DFT results

crystal  space group  case  functional  average distance between Si and its 12 nearest neighbours [angstrom]
ordered Zr₀.₅Ti₀.₅Si₀.₅Ge₀.₅  Pmmm  1/1 SL  PBEsol  2.873